DFT results

formula	space group	case	method	result
ordered Ga₀.₄Al₀.₆N	Imm2	P = 5 GPa	PBEsol	lowest optical phonon frequency at Γ (imaginary shown as negative) 130.8 cm-1; average lattice thermal conductivity at 300 K 108.4 W/(m K); isotropic average of the lattice thermal conductivity tensor at 300 K in the absence of isotopic disorder 114.5 W/(m K)
RhOsFeGe	F4̄3m	-	r²SCAN	lowest optical phonon frequency at Γ (imaginary shown as negative) 174.6 cm-1
FeMn₅	P6̄2m	[112̄0], [11̄00] shear strain component = +2.25%	r²SCAN	lowest optical phonon frequency at Γ (imaginary shown as negative) -119.4 cm-1
Ti3Ir2Ga3	P-62m	-	PBEsol	lowest optical phonon frequency at Γ (imaginary shown as negative) 105.2 cm-1
ordered GaP₀.₅Sb₀.₅	R3m	(0001) biaxial strain, ε = +2.4%	r²SCAN	lowest optical phonon frequency at Γ (imaginary shown as negative) 42.63 cm-1
PdBa₂Se	R3̄m	-	r²SCAN	lowest optical phonon frequency at Γ (imaginary shown as negative) 65.09 cm-1; average lattice thermal conductivity at 300 K 3.052 W/(m K); κ_lat ⊥ c at 300 K 2.921 W/(m K); c-axis lattice thermal conductivity at 300 K 3.316 W/(m K); isotropic average of the lattice thermal conductivity tensor at 300 K in the absence of isotopic disorder 3.117 W/(m K)
cubic double perovskite NbAlSr₂O₆	-	+1% equibiaxial strain in (110), other strain components zero	PBEsol	lowest optical phonon frequency at Γ (imaginary shown as negative) -45.85 cm-1; mean clamped-ion dielectric constant 4.640; directionally averaged long-wavelength refractive index 2.154
IrAl₂	C2/m	-	PET-OMat-S (machine-learned potential)	lowest optical phonon frequency at Γ (imaginary shown as negative) 63.21 cm-1